First-principles data

formula & space group & theory & formation energy [eV per atom] \\
\hline
GaSiAsSe & #187 & vdW-DF3-opt2 & -0.30 \\
HfVO$_3$ & #62 & r²SCAN+U & -3.08 \\
SrTe$_2$ & #194 & HSE06+D3 & -1.03 \\
Mn$_2$TiO$_6$ & #12 & r²SCAN+U & -2.31 \\
KBa$_{11}$Ru$_4$H$_{24}$O$_3$F & #6 & r²SCAN & -1.02 \\
DyInI$_3$Br & #7 & r²SCAN+rVV10 & -1.30 \\
KNaHg$_2$Sb$_2$Te$_6$ & #31 & r²SCANh & -0.46 \\
Nb$_3$V$_3$O$_8$ & #4 & r²SCAN+U & -2.47 \\
MgRhB & #62 & r²SCAN & -0.38 \\
ZnC$_2$ (zinc acetylide) & #136 & r²SCAN & 0.86 \\
CuTe$_2$ (copper ditelluride) & #164 & r²SCAN+D4 & 0.00 \\
Tl$_4$CaO$_3$ & #166 & r²SCAN & -1.31 \\